{"formula": "Al6Sb5As", "sg": "P-62m", "xc": "r²SCAN", "formation enthalpy [eV per atom]": -0.02}
{"formula": "orthorhombic AlN₇Sc₆", "sg": "Immm", "xc": "HSE", "remark": "doubtful: it includes the strain energy of another functional's geometry", "formation enthalpy [eV per atom]": -1.96}
{"formula": "orthorhombic CdCsCuS₂", "sg": "Cmme", "xc": "PET-OMAD-S (machine-learned potential)", "formation enthalpy [eV per atom]": -0.72}
{"formula": "monoclinic Hf₂Te₈TiZr", "sg": "C2/m", "case": "2D sheet, 1 ML", "xc": "r²SCAN+rVV10", "formation enthalpy [eV per atom]": -0.86}